Calculated properties

baddeleyite (zirconium(IV) oxide), Te incorporated on the O sublattice, O site with 4 Zr ligands, mean bond length 2.21 Å, net spin moment 1 μB when the charge is +5 and 0 μB when it is +4, metastable geometry at charge +5 by HISS (remark: it has rearranged away from the named sites; one charge is never the lowest (negative U); an unsure charge correction; such values missed their lab check) => emission linewidth at 0 K for electron capture by the +5 charge state 0.53 eV
α-cristobalite SiO$_{2}$(101) with a single-silanol density of 4.9 × 10^14 cm⁻², etch step (*O)2SiF2 + HF(g) → (*O)SiF3 + *OH (HF breaking the Si-O back bond, with a neighbouring group of the surface as the proton's relay; once the site has reacted with 1 HF), 1.63 nm^2 surface supercell by RPBE//r2SCAN+rVV10 (remark: not checked against measurements) => adsorption energy of the reactant in the initial state, negative when bound -0.25 eV, product energy with respect to the separated reactants -0.30 eV
elementary step *Al(N(CH$_{3}$)$_{2}$)2 → *Al(N(CH$_{3}$)$_{2}$) + *N(CH$_{3}$)$_{2}$ over the Al–Sc-terminated Al$_{3}$Sc (111) facet by optB88-vdW//rev-vdW-DF2 (remark: this method puts whole depositions too far uphill) => energy change of the surface reaction, each species adsorbed on its own 0.43 eV
LiCaSn [P$\bar{6}$m2], r²SCAN geometry by r2SCAN + Boltzmann transport with a constant relaxation time (remark: this method missed its lab check on Hall coefficients for a constant mean free path) => ordinary low-field Hall coefficient R$_{H}$ for B ∥ a at 295 K (negative for electrons) 20.1 ×10⁻¹⁰ m³/C, weak-field ordinary Hall constant at 295 K for a c-axis field (positive if hole-like) 15.8 ×10⁻¹⁰ m³/C, direction-averaged ordinary low-field Hall coefficient R$_{H}$ at 295 K (negative for electrons) 18.7 ×10⁻¹⁰ m³/C
CNC(CH2)NC* → CH2CNC* + CN* on Ru(0001) with 3.9 CN/nm² preadsorbed, A = 1.02 nm² by r2SCAN+rVV10//rev-vdW-DF2 (remark: the same calculation in rev-vdW-DF2 missed its lab check on clean surfaces' barriers; the layer rearranges into a higher form than its reference, and a lower one may exist) => energy barrier for the surface reaction from the adsorbed initial state 1.20 eV, reverse barrier height, E$_{b}$,rev, from products at infinite separation on the surface 0.53 eV
clean (111) surface of rhodium, Al atom (in AlCl2; bonded to 2 Cl, and to 3 Rh of the surface) of reacted AlCl3 (split into AlCl2 (on Rh) and Cl (on Rh)), surface concentration Γ = 1.01 nm⁻² by r2SCAN ΔSCF on r2SCAN+rVV10 geometries (remark: its lab check passed, but had no case like this; its calibration, in a metal, may not carry over; other products may be lower) => Fermi-referenced Al 2p3/2 XPS binding energy calibrated to a single measured peak 73.23 eV
gas-phase reaction Zn(acac)2 + HF → ZnF(acac) + Hacac, acac: acetylacetonato by ωB97M-V//PBE0-D3(BJ) (remark: not checked against measurements) => 298 K reaction enthalpy 58.2 kJ/mol, Gibbs free energy of reaction at 298 K and 1 bar 40 kJ/mol, Gibbs free energy of reaction at 500 K and 1 bar 27 kJ/mol, Gibbs free energy of reaction at 700 K and 1 bar 15 kJ/mol
adsorbate-free W(110), etch step HF(g) → F (on 1 W) + H (on 2 W) (HF breaking its H-F bond), 1.13 nm^2 surface supercell by r2SCAN+rVV10 => Bader charge on the reacting F atom in the transition state -0.71 e, Bader charge on the reacting H atom in the transition state 0.29 e
polar orthorhombic ZrO$_{2}$ (space group Pca2_1) with 3.12% of the cations replaced by Nb and 1.56% of the anions replaced by N, fully relaxed, single Zr$_{31}$NbO$_{63}$N SQS by DFT-HSE06 => tr(ε^S)/3 (static, relative) 25.5, static dielectric constant along the long a axis at fixed strain 21.0, clamped static relative permittivity along b 27.5, static dielectric tensor component ε$_{33}$ at fixed strain, with 3 along the polar axis c 27.8
bixbyite In2O3 [Ia-3], V on In's site, C2-symmetric In site, charge +2, no free-carrier scattering, 1e20 defects/cm³ by r2SCAN + T-matrix and Boltzmann transport (remark: this method missed its lab check on dopants that give free carriers; the defect's scattering is probably a little low) => average inverse relaxation time for phonon-defect scattering at 0.5 THz 0.055 ns⁻¹, average inverse relaxation time for phonon-defect scattering at 1 THz 0.82 ns⁻¹, average inverse relaxation time for phonon-defect scattering at 1.5 THz 4.1 ns⁻¹, average inverse relaxation time for phonon-defect scattering at 2 THz 14 ns⁻¹, average inverse relaxation time for phonon-defect scattering at 3 THz 94 ns⁻¹, average inverse relaxation time for phonon-defect scattering at 4 THz 100 ns⁻¹
isolated neutral Ru–Tl atom pair, lowest-energy electronic solution found, vs. two non-interacting atoms by scalar-relativistic r2SCAN (remark: not checked against measurements; lacks spin-orbit coupling, which matters here) => two-body interaction energy at 1.1 Å separation 186.7 eV, two-body interaction energy at 1.2 Å separation 122.2 eV, two-body interaction energy at 1.3 Å separation 80.36 eV, two-body interaction energy at 1.4 Å separation 52.78 eV, two-body interaction energy at 1.5 Å separation 34.52 eV, two-body interaction energy at 1.6 Å separation 22.38 eV
CF4 adsorbed on bare Mo(110), coverage 0.89 per nm², intact by r2SCAN+rVV10 => energy cost of deforming the surface to its adsorbed geometry 0.00 eV, distortion energy of the adsorbate, E$_{dist}$,ads 0.00 eV, adsorbate-surface interaction energy E$_{int}$ at the adsorbed geometry -0.21 eV, change in nonlocal dispersion energy on adsorption -0.17 eV, zero-point energy change upon adsorption (ΔZPE) 0.01 eV, maximum harmonic frequency of the adsorbate 1244 cm^-1